Calculated properties

MgO [Fm-3m], vacancy of Mg, charge 0, spin 1, about D4h symmetry, nucleus: O with 5 Mg at 2.01 to 2.06 Å, 3.05 Å from the atom with the most spin, mean of 4 alike
functional: r2SCAN on HSE06 geometries
remark: HSE06, which gave the structure, may spread the hole too far; in a test radical the isotropic part was over 25% off the all-electron value
isotropic part of the ¹⁷O hyperfine tensor: -4.72 MHz
anisotropic ¹⁷O hyperfine coupling constant b (A∥ = a + 2b): 3.47 MHz

gaseous SbH3⁻, doublet, anion of: antimony trihydride
functional: ωB97X-D3(BJ)
remark: the ion is at best metastable
Hirshfeld charge on Sb: -0.48 e
Hirshfeld q_min(H): -0.20 e
highest q_Hirshfeld among the H atoms: -0.12 e
spin population (Hirshfeld) of the antimony atom: 0.61
lowest Hirshfeld spin population (Nα − Nβ) on one H atom: 0.02
max. Hirshfeld spin on any one H atom: 0.19

reaction NH3* + F* → NH2* + HF* on Ru(0001) precovered with 5.9 N per nm², in-plane cell area 1.02 nm²
functional: RPBE//rev-vdW-DF2
remark: not checked against measurements
energy change of the surface reaction, each species adsorbed on its own: 0.74 eV

atomic H adsorbed on α-cristobalite SiO2(101) with 4.9 single silanols per nm², coverage 0.61 per nm²
functional: r2SCAN+rVV10
slab deformation energy: 0.00 eV
E_int between the deformed adsorbate and surface: -0.08 eV
adsorption energy contribution from nonlocal vdW correlation: -0.04 eV
ΔZPE_ads: 0.03 eV
highest normal-mode wavenumber of the adsorbate in the harmonic approximation: 201 1/cm

molybdenum [Im-3m]
functional: r2SCAN
remark: not checked against measurements
bulk ballistic G/A along [011] (T = 300 K): 1.15 ×10¹⁵ S/m²

the reaction cyclo[CH(SiH3)CHCHCHCH]* → (Cp)* + SiH3* on Ru/Si-terminated CsCl-type RuSi(110)
functional: r2SCAN+rVV10//rev-vdW-DF2
remark: not checked against measurements
energy change of the surface reaction, each species adsorbed on its own: 0.28 eV

ionizing collision of an electron with a free IrCl2Br molecule producing IrCl2 + Br⁺ + 2e
functional: r2SCAN-D4//ωB97X-D3(BJ)
remark: not checked against measurements
thermochemical threshold at 0 K: 14.10 eV

wurtzite Al0.75Sc0.25N in which Ti replaces 8.33% of the cations and C replaces 8.33% of the anions, fully relaxed Al32Sc12Ti4C4N44 supercell, one special quasi-random structure
functional: r2SCAN+rVV10
static dielectric constant perpendicular to c at fixed strain: 10.10
static relative permittivity εr along c at constant strain: 14.60

a-InZnO (In:Zn = 5:1), In atom (bonded to 6 O at 2.06 to 2.36 Å), defect-free, melt-quenched sample 1
functional: r2SCAN with semicore states
remark: such values missed their lab check, which had only other elements; a learned potential made the glass
¹¹⁵In NMR quadrupolar coupling parameter C_Q: -259 MHz

IGZO [P2/m], complex of a vacant Ga site and In-site W, cation-ordered cell, minimum-energy defect configuration for every charge state
functional: HSEsol
remark: not checked against measurements
relaxation volume (charge state +2, electron reservoir at the VBM): 4.1 Å^3
V_rel (q = +2, EF = CBM): 11.4 Å^3

Mo substituting for one Ni atom at a depth of 3.8 Å in Si-terminated NiSi2(111)
functional: r2SCAN+rVV10 on rescaled rev-vdW-DF2 geometries
remark: the same calculation in rev-vdW-DF2 missed its lab check on pure metals
substitution energy of Mo for Ni relative to solid Mo and ferromagnetic bulk Ni: 2.28 eV

gas-phase ion-pair formation e⁻ + HfMeCl3 → HfCl3⁺ + CH3⁻ + e⁻
functional: B2GP-PLYP-D3(BJ)//ωB97X-D3(BJ)
remark: not checked against measurements
thermochemical threshold at 0 K: 11.16 eV

wurtzite GaN [P63mc], vacancy of Ga next to a vacancy of N, charge -1, spin 1/2, about C1 symmetry, nucleus: Ga with 4 N at 1.92 to 1.96 Å, 1.92 Å from the atom with the most spin, the higher in isotropic coupling's size of 2 such
functional: HSE06
remark: the isotropic part lacks core polarization
gallium-69 contact hyperfine constant: -101 MHz
⁶⁹Ga anisotropic hyperfine parameter b (A∥ = a + 2b): 1.11 MHz

a-InGaZnO (In:Ga:Zn = 5:1:6), O atom (bonded to 2 In and 1 Zn; 2.61 Å from the defect) at an O vacancy holding two H (charge 0; as two H on metals; the missing O was bonded to 3 In; nearest metals In at 2.0 Å, In at 2.4 Å, In at 2.5 Å, In at 2.6 Å and In at 3.1 Å)
functional: r2SCAN
remark: not checked against measurements; a learned potential made the glass; includes a lasting rearrangement of the glass; with the core hole its sign may differ
initial-state ΔBE(O 1s) vs. the O mean in the defect-free film: -0.37 eV
initial-state O 1s core-level shift (CLS) from the same atom's binding energy in the pristine structure: 0.10 eV

gaseous BF3(NH2Me)
functional: PBE0-D3(BJ)
r(B-F) between the central atom and the ligand: 1.373 Å
r(B-N) between the central atom and the ligand: 1.655 Å
intrinsic atomic orbital charge on the central B: 0.89 e
Bader charge of the central B atom: 2.44 e

chlorinated monoclinic HfO2(-111) surface at a Cl coverage of 9.2 nm⁻², reaction Hf* + 4 Cl* + PMe3(g) → Hf vacancy + HfCl4(PMe3)(g) at a top Hf atom (originally bonded to 4 O and 3 Cl), surface area of 1.31 nm² per cell
functional: RPBE//r2SCAN+rVV10
remark: not checked against measurements; includes the strain of a crowded layer; may include a rearrangement of the surface
overall reaction energy, normalised to the number of atoms removed: -2.98 eV

AgMo6Se8 [R-3], r2SCAN-relaxed structure
functional: HSE06
Sharvin conductance per unit area through the (0001) plane: 0.194 ×10¹⁵ S/m²
Sharvin conductance per unit area through the (10-10) plane: 0.179 ×10¹⁵ S/m²
Sharvin conductance per unit area through the (11-20) plane: 0.177 ×10¹⁵ S/m²
Sharvin conductance per unit area through the (10-11) plane: 0.173 ×10¹⁵ S/m²

one Zn atom on free-standing monolayer 1T-TiS2 with two S vacancies, one in each face and as close as they can be, where it lands
functional: r2SCAN+rVV10
remark: this method missed its lab check
atom-to-midplane distance of the sheet: 1.53 Å

gas-phase DEA reaction SiBr4 + e⁻ → SiBr3⁻ + Br
functional: r2SCAN-D4//ωB97X-D3(BJ)
remark: not checked against measurements
thermochemical threshold at 0 K: 0.75 eV

the reaction SiHF2* → SiHF* + F* on Ni/Si-terminated NiSi(111)
functional: optB88-vdW//rev-vdW-DF2
remark: the same calculation in rev-vdW-DF2 missed its lab check; the saddle has no imaginary mode on a rigid slab
forward activation barrier from the adsorbed reactant: 0.63 eV

Ir(111) with one fcc-bound O atom per four top-layer Ir atoms (2×2 periodicity), surface Ir atom (bonded to 9 Ir, and to S of the adsorbate; 1.1 Å below the adsorbate-free surface's top heavy atom) beside intact adsorbed EtSH, surface concentration Γ = 0.98 nm⁻²
functional: r2SCAN on r2SCAN+rVV10 geometries
ground-state Bader charge of Ir: 0.00 e
final-state Bader charge of Ir, including the core-hole charge: -0.15 e

Mg-doped wurtzite ZnS with Mg on 8.33% of cation sites, fully relaxed Zn44Mg4S48 supercell, one special quasi-random structure
functional: HSE06
remark: this method missed its lab check
calculated bandgap energy (counting any defect levels): 3.4 eV

c-silicon, complex of a H interstitial defect and a Fe interstitial defect, charge +1, spin 1, about Cs symmetry, nucleus: Si with 1 H at 1.64 Å, 4 Si at 2.36 to 2.55 Å and 1 Fe at 2.44 Å, 2.44 Å from the atom with the most spin
functional: PBEsol on HSE06 geometries
remark: the isotropic part lacks core polarization
A_iso(²⁹Si): 15.1 MHz
²⁹Si anisotropic HFCC A_aniso (A∥ = A_iso + 2A_aniso): -2.19 MHz

coincidence interface of B20 CoSi(001) with Ta-terminated WC-type TaN(0001), domain-matched at 8:21 surface unit cells, 0° twist, TaN carrying strains of -0.5% and -1.5%
functional: RPBE
remark: the same calculation in r2SCAN missed its lab check; an idealized interface; the interface was relaxed in a higher electronic state; its electronic or magnetic state is unsure
thermodynamic work of adhesion: 3.67 J/m²

the aqueous oxidation of the Si-Si bond of SiH2F-SiH3 (a cluster model of silicon) by HO2⁻, 3 further explicit waters, etchant at 1 mol/L, multistep oxidation
functional: ωB97M-V/C-PCM//B3LYP-D4
remark: this method missed its lab check
free energy of the pre-reaction complex with respect to the isolated reactants at 25 °C: 21.2 kJ mol⁻¹
free-energy difference at 25 °C (first intermediate, an adduct, minus separated reactants): 4.6 kJ mol⁻¹
Gibbs energy of the second transition state relative to the separated reactants (Si-O forms and Si-O breaks, 25 °C): 8.5 kJ/mol
relative Gibbs energy of the adduct INT2 (25 °C, separated reactants as zero): -43.6 kJ mol⁻¹
Gibbs energy of the third transition state relative to the separated reactants (Si-O forms, Si-Si breaks and O-O breaks, 25 °C): -10.0 kJ/mol
free energy of the product complex with respect to the isolated reactants at 25 °C: -571.5 kJ mol⁻¹

perovskite CaTiO3 with 4 Zr for Ti in 8 formula units, one quasi-random cell, stress-free
functional: HSE06 on r2SCAN+rVV10 geometries
remark: not checked against measurements
ΔEf w.r.t. 0.5 CaTiO3 + 0.5 CaZrO3 (both perovskite): 84.9 meV per formula unit

neutral Ti atom interacting with a neutral Ba atom in vacuum, lowest electronic state found, classical scattering, repulsive part of the potential, Ti projectile on a stationary Ba target, lab-frame energy
functional: scalar-relativistic r2SCAN
remark: not checked against measurements
nuclear stopping power per unit atomic number density at 135 eV: 244 eV Å²
nuclear stopping power per unit atomic number density at 405 eV: 447 eV Å²
nuclear stopping power per unit atomic number density at 1349 eV: 766 eV Å²
nuclear stopping power per unit atomic number density at 4046 eV: 1190 eV Å²

a-InGaZnO (In:Ga:Zn = 1:3:6), Zn atom (neighbours O at 1.92, 1.98, 2.15, 2.22 and 2.30 Å; nearest metal Ga at 2.80 Å; 3.67 Å from the defect) at interstitial H (charge +1; as a hydroxyl; nearest metals Zn at 2.4 Å, Ga at 2.4 Å, Ga at 2.5 Å, Ga at 2.5 Å and Zn at 2.6 Å)
functional: LAK ΔSCF on r2SCAN geometries
remark: not checked against measurements; a learned potential made the glass; includes a lasting rearrangement of the glass; without the cell's charged background, about 0.2 eV higher per unit of positive charge
Zn 2p binding energy relative to the average for zinc in the defect-free film: -0.25 eV

dissociation of [Pt(OH)5(H2O)]⁻ into [Pt(OH)6]²⁻ and H⁺ in water
functional: PBE0-D3(BJ)/SMD//B3LYP-D4 with no outer waters and a literature proton hydration energy
remark: the same calculation in ωB97M-V/SMD missed its lab check; the method's mean absolute error on like measurements is 4.1 log units
ionisation constant pKa at 25 °C: 10.2

oxygen vacancy in an W(110)/m-HfO2(010)/W(110) electrode stack, interface 2, m-HfO2 side, 7.0 Å from the electrode's surface plane, site bonded to 3 Hf, 9.4×10¹³ /cm²
functional: LAK
remark: one site in one model
defect charge state q at the Fermi level of the electrode: 0.00 e
Bader electrons gained by the electrode from the defect: 0.05

MoCl2(CO)2⁻ + CO dissociation channel of gas-phase MoCl2(CO)3⁻
functional: ωB97M-V//ωB97X-D3(BJ)
remark: not checked against measurements
energy change on dissociation at 0 K: 1.18 eV

a-InGaZnO (In:Ga:Zn = 2:2:1), H atom (neighbours Zn at 1.64 Å (which has 3 O), In at 1.93 Å (5 O); nearest O at 2.63 and 2.75 Å) at interstitial H (charge -1; as H on metal; nearest metals Zn at 1.6 Å, In at 1.9 Å, In at 3.0 Å, Zn at 3.3 Å and Zn at 3.3 Å)
functional: LAK on r2SCAN geometries
remark: such values missed their lab check, which had only other elements; a learned potential made the glass; usually not the lowest form at this charge; includes a lasting rearrangement of the glass
nuclear quadrupole coupling constant C_Q of ²H: 0.058 MHz
asymmetry parameter of the nuclear quadrupole interaction: 0.42